Computed values

Y8BiSb3S6 in P-6m2
functional: PBEsol
E_mix (ref. Y4Sb2S3 and Y4Bi2S3, both P-6m2): 4.613 meV atom⁻¹